Task: estimate the HSE06 hybrid DFT result for Cs<sub>2</sub>PtPa<sub>3</sub>O<sub>12</sub> (#166).
Answer: theoretical minimum direct band gap 0.87 eV

Q: What does HSE06 hybrid DFT give for Na<sub>7</sub>O<sub>2</sub>BrCl<sub>2</sub> (#139)?
A: The theoretical minimum direct band gap is 3.46 eV and the bandgap calculated with spin–orbit coupling (SOC) is 3.44 eV.

Q: What does r2SCAN+rVV10 give for RbK2LiCl4 (Cmcm)?
A: The theoretical minimum direct band gap is 5.59 eV.

Task: estimate the HSE06 hybrid DFT result for C<sub>26</sub>H<sub>24</sub>N<sub>2</sub>O<sub>4</sub> (#2).
Answer: theoretical minimum direct band gap 4.67 eV and bandgap calculated with spin–orbit coupling (SOC) 4.63 eV